Compound	Functional	Mo spin moment [μB]
Ir3Ge7-type Mo3Sb7	B3LYP	0.00